CoSi2 (cobalt disilicide) (Fm-3m, No. 225), decohesion at a (111) layer of oxygen atoms substituting for silicon, fluorite prototype, 2.05 O/nm² or 1 per 4 primitive cells in the plane, uncharged cell, cleavage between planes with d = 1.53 Å, Si outermost on both fracture surfaces by DFT-r2SCAN (remark: not checked against measurements; r2SCAN probably overstates the clean faces' magnetism) → change in the relaxed work of separation per O atom (its segregation energy from the crystal to the new surface, negative if it embrittles) -1.69 eV, relative change in the relaxed work of separation (from the pure crystal's) -16.5 %, relaxed work of separation (both faces together) 2.81 J/m²